{"formula": "K4Pd2H6BrCl", "sg": "Imm2", "xc": "PET-OMat-S (machine-learned potential)", "shear modulus (VRH average) [GPa]": 8.02, "Young's modulus (Voigt–Reuss–Hill average) [GPa]": 19.33, "highest Γ-point phonon frequency of the simulation cell [cm^-1]": 1975, "mixing energy relative to K₂PdH₃Cl and K₂PdH₃Br in the Amm2 structure [meV atom⁻¹]": 1.201, "polycrystalline Poisson's ratio ν (Hill average)": 0.206, "polycrystalline longitudinal sound velocity [km s⁻¹]": 2.736}
{"formula": "Zr-Ir-Fe-Co compound Zr₄Ir₄Fe₃Co", "sg": "P2/m, no. 10", "xc": "MACE-MPA-0 (machine-learned potential)", "shear modulus (VRH average) [GPa]": 75.27, "Young's modulus (Voigt–Reuss–Hill average) [GPa]": 199.3, "highest Γ-point phonon frequency of the simulation cell [cm^-1]": 303.8, "mixing energy relative to ZrIrCo and ZrIrFe in the Imma structure [meV atom⁻¹]": -1.903, "polycrystalline Poisson's ratio ν (Hill average)": 0.324, "polycrystalline longitudinal sound velocity [km s⁻¹]": 4.929}
{"formula": "Ag₃Cd₂CuS₄Si₂Te₄", "sg": "C2, no. 5", "xc": "PET-OMAD-S+D3(BJ) (machine-learned potential)", "shear modulus (VRH average) [GPa]": 16.18, "Young's modulus (Voigt–Reuss–Hill average) [GPa]": 44.56, "highest Γ-point phonon frequency of the simulation cell [cm^-1]": 467.1, "mixing energy relative to Cu₂CdSiS₂Te₂ and Ag₂CdSiS₂Te₂ in the Fmm2 structure [meV atom⁻¹]": 2.472, "polycrystalline Poisson's ratio ν (Hill average)": 0.377, "polycrystalline longitudinal sound velocity [km s⁻¹]": 3.811}
{"formula": "Sc8SnGe3Se4", "sg": "R-3m", "xc": "PET-OMAD-S (machine-learned potential)", "shear modulus (VRH average) [GPa]": 42.40, "Young's modulus (Voigt–Reuss–Hill average) [GPa]": 107.2, "elastic stiffness coefficient c11 [GPa]": 119.6, "elastic stiffness coefficient c12 [GPa]": 41.47, "elastic stiffness coefficient c13 [GPa]": 59.00, "elastic stiffness coefficient c33 [GPa]": 128.7}
{"formula": "CsHgFCl2", "sg": "P21/m", "xc": "DFT-PBEsol", "shear modulus (VRH average) [GPa]": 5.81, "Young's modulus (Voigt–Reuss–Hill average) [GPa]": 15.36, "polycrystalline Poisson's ratio ν (Hill average)": 0.323, "polycrystalline longitudinal sound velocity [km s⁻¹]": 2.088, "polycrystalline transverse sound velocity [km s⁻¹]": 1.068}
{"formula": "ScNaNbVO7", "sg": "P1", "xc": "PET-OMat-S (machine-learned potential)", "shear modulus (VRH average) [GPa]": 31.22, "Young's modulus (Voigt–Reuss–Hill average) [GPa]": 82.78, "highest Γ-point phonon frequency of the simulation cell [cm^-1]": 865.9, "mixing energy relative to ScNaV₂O₇ and ScNaNb₂O₇ in the C2 structure [meV atom⁻¹]": 7.167, "polycrystalline Poisson's ratio ν (Hill average)": 0.326, "polycrystalline longitudinal sound velocity [km s⁻¹]": 5.999}
{"formula": "RhNi2Al3", "sg": "P4/mmm", "xc": "MACE-MPA-0 (machine-learned potential)", "shear modulus (VRH average) [GPa]": 81.98, "Young's modulus (Voigt–Reuss–Hill average) [GPa]": 213.6, "elastic stiffness coefficient c11 [GPa]": 248.7, "elastic stiffness coefficient c12 [GPa]": 147.8, "elastic stiffness coefficient c13 [GPa]": 144.2, "elastic stiffness coefficient c33 [GPa]": 254.1}
{"formula": "lanthanum palladium silicide (LaPdSi)", "sg": "P2₁3, no. 198", "xc": "MACE-MPA-0 (machine-learned potential)", "shear modulus (VRH average) [GPa]": 17.85, "Young's modulus (Voigt–Reuss–Hill average) [GPa]": 50.24, "elastic stiffness coefficient c11 [GPa]": 105.2, "elastic stiffness coefficient c12 [GPa]": 82.71, "elastic stiffness coefficient c44 [GPa]": 24.30, "polycrystalline Poisson's ratio ν (Hill average)": 0.407}
{"formula": "Ag-Pt-Cu-Al compound AgPt₃Cu₂Al₁₀", "sg": "Amm2, no. 38", "xc": "EAM (force field)", "shear modulus (VRH average) [GPa]": 46.20, "Young's modulus (Voigt–Reuss–Hill average) [GPa]": 122.5, "highest Γ-point phonon frequency of the simulation cell [cm^-1]": 327.0, "mixing energy relative to Ag₂CuAl₅ and Pt₂CuAl₅ in the Cmmm structure [meV atom⁻¹]": 29.04, "polycrystalline Poisson's ratio ν (Hill average)": 0.325, "polycrystalline longitudinal sound velocity [km s⁻¹]": 4.902}
{"formula": "CoPdNi3", "sg": "Cm", "xc": "PET-OMat-S (machine-learned potential)", "shear modulus (VRH average) [GPa]": 80.27, "Young's modulus (Voigt–Reuss–Hill average) [GPa]": 210.4, "polycrystalline Poisson's ratio ν (Hill average)": 0.311, "polycrystalline longitudinal sound velocity [km s⁻¹]": 5.510, "polycrystalline transverse sound velocity [km s⁻¹]": 2.888, "ΘD (elastic) [K]": 422.6}
{"formula": "CN₃Zr₆", "sg": "C2, no. 5", "xc": "PET-OMat-S (machine-learned potential)", "shear modulus (VRH average) [GPa]": 104.4, "Young's modulus (Voigt–Reuss–Hill average) [GPa]": 260.6, "highest Γ-point phonon frequency of the simulation cell [cm^-1]": 570.0, "mixing energy relative to Zr₃N₂ and Zr₃C₂ in the Immm structure [meV atom⁻¹]": -23.10, "polycrystalline Poisson's ratio ν (Hill average)": 0.248, "polycrystalline longitudinal sound velocity [km s⁻¹]": 6.840}
{"formula": "AgF₄Li₃Sr₄Te₄", "sg": "I4̄2m, no. 121", "xc": "PET-MAD-S 1.6 (machine-learned potential)", "shear modulus (VRH average) [GPa]": 24.94, "Young's modulus (Voigt–Reuss–Hill average) [GPa]": 63.14, "highest Γ-point phonon frequency of the simulation cell [cm^-1]": 365.7, "mixing energy relative to SrLiTeF and SrAgTeF in the P4/nmm structure [meV atom⁻¹]": 0.726, "polycrystalline Poisson's ratio ν (Hill average)": 0.266, "polycrystalline longitudinal sound velocity [km s⁻¹]": 3.970}
{"formula": "IrNiSn4", "sg": "P4/mmm", "xc": "MACE-MPA-0 (machine-learned potential)", "shear modulus (VRH average) [GPa]": 27.51, "Young's modulus (Voigt–Reuss–Hill average) [GPa]": 74.79, "elastic stiffness coefficient c11 [GPa]": 121.8, "elastic stiffness coefficient c12 [GPa]": 79.08, "elastic stiffness coefficient c13 [GPa]": 63.95, "elastic stiffness coefficient c33 [GPa]": 140.8}
{"formula": "lithium aluminum sulfide (LiAlS₂)", "sg": "I4̄2d, no. 122", "xc": "PET-MAD-S 1.6 (machine-learned potential)", "shear modulus (VRH average) [GPa]": 23.37, "Young's modulus (Voigt–Reuss–Hill average) [GPa]": 60.20, "elastic stiffness coefficient c11 [GPa]": 65.79, "elastic stiffness coefficient c12 [GPa]": 31.47, "elastic stiffness coefficient c13 [GPa]": 41.21, "elastic stiffness coefficient c33 [GPa]": 68.78}
{"formula": "BaO₆SnSrTi", "sg": "F4̄3m, no. 216", "xc": "rigid-ion Morse (force field)", "shear modulus (VRH average) [GPa]": 90.58, "Young's modulus (Voigt–Reuss–Hill average) [GPa]": 228.6, "highest Γ-point phonon frequency of the simulation cell [cm^-1]": 832.6, "polycrystalline Poisson's ratio ν (Hill average)": 0.262, "polycrystalline longitudinal sound velocity [km s⁻¹]": 6.734, "polycrystalline transverse sound velocity [km s⁻¹]": 3.825}
{"formula": "Pt2Co3Ni2Al7", "sg": "P2/m", "xc": "SevenNet-l3i5 (machine-learned potential)", "shear modulus (VRH average) [GPa]": 39.91, "Young's modulus (Voigt–Reuss–Hill average) [GPa]": 111.4, "highest Γ-point phonon frequency of the simulation cell [cm^-1]": 394.1, "mixing energy relative to Pt₂Ni₅Al₇ and Pt₂Co₅Al₇ in the P2/m structure [meV atom⁻¹]": -6.423, "polycrystalline Poisson's ratio ν (Hill average)": 0.396, "polycrystalline longitudinal sound velocity [km s⁻¹]": 5.314}